When In2CoAu3Sn3 (space group P3m1) is calculated with r2SCAN+rVV10 (remark: not the ground state), the volume is 22.5 Å³ per atom. When triclinic H12NiTa2 (space group P-1, #2) is calculated with r2SCAN, the average DOS within approximately ±0.4 eV of the Fermi level is 0.161 states/eV per atom.